First-principles data

With r2SCAN+rVV10, we obtain for LiCaBi (P-62m) an average partial charge on lithium by Bader partitioning of 0.86 e, an average partial charge on calcium by Bader partitioning of 1.38 e and an average partial charge on bismuth by Bader partitioning of -2.24 e.
With r²SCAN, we obtain for CaLaZn4 (Imm2) an average partial charge on calcium by Bader partitioning of 1.36 e, an average partial charge on lanthanum by Bader partitioning of 1.32 e and an average partial charge on zinc by Bader partitioning of -0.67 e.
With r2SCAN+rVV10, we obtain for C20H14F2N2 (P2_1/c) an average partial charge on carbon by Bader partitioning of 0.15 e, an average partial charge on hydrogen by Bader partitioning of 0.07 e, an average partial charge on nitrogen by Bader partitioning of -1.30 e and an average partial charge on fluorine by Bader partitioning of -0.69 e.
With r²SCAN, we obtain for AgMgVO4 (Pnma) an average partial charge on silver by Bader partitioning of 0.69 e, an average partial charge on magnesium by Bader partitioning of 1.78 e, an average partial charge on vanadium by Bader partitioning of 2.25 e and an average partial charge on oxygen by Bader partitioning of -1.18 e.
With r²SCAN, we obtain for V2Mn2Fe2GeSi (P-4m2) an average partial charge on vanadium by Bader partitioning of 1.00 e, an average partial charge on manganese by Bader partitioning of -0.21 e, an average partial charge on iron by Bader partitioning of -0.49 e, an average partial charge on germanium by Bader partitioning of -0.40 e and an average partial charge on silicon by Bader partitioning of -0.22 e.
With r²SCAN, we obtain for Mn3Pd4Sn (I4/mmm) an average partial charge on manganese by Bader partitioning of 0.82 e, an average partial charge on palladium by Bader partitioning of -0.72 e and an average partial charge on tin by Bader partitioning of 0.42 e.
With r2SCAN+rVV10, we obtain for C9H12N2O3S (P-1) an average partial charge on carbon by Bader partitioning of 0.36 e, an average partial charge on hydrogen by Bader partitioning of 0.17 e, an average partial charge on oxygen by Bader partitioning of -1.27 e, an average partial charge on nitrogen by Bader partitioning of -1.35 e and an average partial charge on sulfur by Bader partitioning of 1.27 e.
With r²SCAN, we obtain for Li4PN3 (Cc) an average partial charge on lithium by Bader partitioning of 0.88 e, an average partial charge on phosphorus by Bader partitioning of 3.18 e and an average partial charge on nitrogen by Bader partitioning of -2.23 e.
With r2SCAN+U, we obtain for Na2UPuBr8 (P2/m) an average partial charge on sodium by Bader partitioning of 0.89 e, an average partial charge on uranium by Bader partitioning of 2.05 e, an average partial charge on plutonium by Bader partitioning of 1.96 e and an average partial charge on bromine by Bader partitioning of -0.72 e.
Calculations on La5Co (C2/m) with r²SCAN yield an average partial charge on lanthanum by Bader partitioning of 0.32 e and an average partial charge on cobalt by Bader partitioning of -1.62 e.
With r2SCAN+U, we obtain for Sr4Ca4CuCo7O24 (Cm) an average partial charge on strontium by Bader partitioning of 1.62 e, an average partial charge on calcium by Bader partitioning of 1.63 e, an average partial charge on copper by Bader partitioning of 1.39 e, an average partial charge on cobalt by Bader partitioning of 1.76 e and an average partial charge on oxygen by Bader partitioning of -1.11 e.
With r2SCAN+rVV10, we obtain for RbYMgTe3 (P2_1/m) an average partial charge on rubidium by Bader partitioning of 0.81 e, an average partial charge on yttrium by Bader partitioning of 1.87 e, an average partial charge on magnesium by Bader partitioning of 1.60 e and an average partial charge on tellurium by Bader partitioning of -1.43 e.
Calculations on AgPdSnSe4 (Imma) with r²SCAN yield an average partial charge on silver by Bader partitioning of 0.32 e, an average partial charge on palladium by Bader partitioning of 0.33 e, an average partial charge on tin by Bader partitioning of 1.34 e and an average partial charge on selenium by Bader partitioning of -0.50 e.
Calculations on Mg3Zr2Ti2 (Cmmm) with r²SCAN yield an average partial charge on magnesium by Bader partitioning of 0.32 e, an average partial charge on zirconium by Bader partitioning of -0.61 e and an average partial charge on titanium by Bader partitioning of 0.13 e.
With r²SCAN, we obtain for TiCuZn2 (P4/mmm) an average partial charge on titanium by Bader partitioning of 1.02 e, an average partial charge on copper by Bader partitioning of -0.20 e and an average partial charge on zinc by Bader partitioning of -0.41 e.
With r²SCAN, we obtain for AcIr3Ge2 (P6/mmm) an average partial charge on actinium by Bader partitioning of 1.82 e, an average partial charge on iridium by Bader partitioning of -0.84 e and an average partial charge on germanium by Bader partitioning of 0.35 e.
With r2SCAN+rVV10, we obtain for Y3Ag3HfSe8 (R-3m) an average partial charge on silver by Bader partitioning of 0.44 e, an average partial charge on yttrium by Bader partitioning of 1.95 e, an average partial charge on hafnium by Bader partitioning of 2.15 e and an average partial charge on selenium by Bader partitioning of -1.17 e.
Calculations on BaPt2Sn2 (P21/m) with r²SCAN yield an average partial charge on barium by Bader partitioning of 1.31 e, an average partial charge on platinum by Bader partitioning of -1.18 e and an average partial charge on tin by Bader partitioning of 0.52 e.
Calculations on CoIrGaAl (P4mm) with r²SCAN yield an average partial charge on cobalt by Bader partitioning of -0.95 e, an average partial charge on iridium by Bader partitioning of -1.72 e, an average partial charge on gallium by Bader partitioning of 0.51 e and an average partial charge on aluminum by Bader partitioning of 2.16 e.
Calculations on NbCoRh2 (P4/mmm) with r²SCAN yield an average partial charge on niobium by Bader partitioning of 1.40 e, an average partial charge on cobalt by Bader partitioning of 0.02 e and an average partial charge on rhodium by Bader partitioning of -0.71 e.
Calculations on DyHg (Pm-3m) with r²SCAN yield an average partial charge on dysprosium by Bader partitioning of 1.54 e and an average partial charge on mercury by Bader partitioning of -1.54 e.
Calculations on C12H12CuN12 (C2/c) with r2SCAN+rVV10 yield an average partial charge on copper by Bader partitioning of 1.08 e, an average partial charge on carbon by Bader partitioning of 0.40 e, an average partial charge on nitrogen by Bader partitioning of -0.60 e and an average partial charge on hydrogen by Bader partitioning of 0.11 e.
Calculations on C16H14N4O3S (P-1) with r2SCAN+rVV10 yield an average partial charge on carbon by Bader partitioning of 0.19 e, an average partial charge on hydrogen by Bader partitioning of 0.11 e, an average partial charge on oxygen by Bader partitioning of -0.73 e, an average partial charge on nitrogen by Bader partitioning of -0.62 e and an average partial charge on sulfur by Bader partitioning of 0.12 e.
Calculations on MgRuGe (Pnma) with r²SCAN yield an average partial charge on magnesium by Bader partitioning of 1.61 e, an average partial charge on ruthenium by Bader partitioning of -1.05 e and an average partial charge on germanium by Bader partitioning of -0.55 e.